First-principles data

When Sn₄GaIn₃Pd₄ (P4̄3m) is calculated with PBEsol, the cell volume per atom is 21.3 Å³/atom.

When Al₂PAs (P3m1) (+3% strain along the [0001] axis, no transverse cell relaxation) is calculated with HSE06, the calculated smallest direct gap is 2.812 eV.

We ran r2SCAN on VSi2 (Fddd) (-1.5% biaxial strain in the (100) plane) and found that its length of lattice vector a is 4.531 Å, its unit-cell parameter b is 7.840 Å, its lattice parameter c is 8.239 Å, its ρ is 4.861 g/cm3, its average distance from each atom to its closest neighbor is 2.430 Å and its distance from vanadium to the closest atom in its first coordination shell is 2.451 Å. Measurements on unstrained VSi2 (CrSi2 type, P6222) find a density of 4.71 g/cm³ (X-ray density).

When BiTlSTe (R3m) is calculated with PBEsol, the ΔE_f is -0.34 eV atom⁻¹.

When InMn₄Nb (F4̄3m) is calculated with MACE-MPA-0 (machine-learned potential), the lowest optical phonon frequency at Γ (imaginary shown as negative) is 81.47 cm^-1.

When GaV₄AgC₂ (P6̄m2) is calculated with r2SCAN, the phonon-limited in-plane resistivity ρ_ab at 300 K is 23.30 μΩ cm, the phonon-limited electrical resistivity ρ_c at 300 K is 62.36 μΩ cm, the electron-phonon mass enhancement parameter λ is 0.295 and the electron mean free path (EMFP) at 300 K is 6.101 nm.

We ran r2SCAN on Ga₃La₂Ca (P4/mmm) (remark: without LO-TO splitting) and found that its highest Γ-point phonon frequency is 181 cm^-1.

When Fr3Cs3H2F4 (C2/m) is calculated with r2SCAN+D3(BJ)-ATM (remark: doubtful: it includes the strain energy of another functional's geometry), the ΔE_f is -1.98 eV atom⁻¹.

We ran r2SCAN on Ac₂CaO₄ (I4/mmm) (remark: without LO-TO splitting) and found that its highest Γ-point phonon frequency is 643 cm^-1.

When Sc₂CAs (P6₃/mmc) is calculated with r2SCAN, the ΔE_f is -1.03 eV atom⁻¹.

When InLuSe₂ (Amm2) is calculated with r2SCAN+SOC (remark: doubtful: the gap is so narrow that the bands may be crossed or inverted), the calculated smallest direct gap is 0.098 eV.

We ran vdW-DF2 on CdSr₄ (Pm3̄m) and found that its cell volume per atom is 54.8 Å³/atom.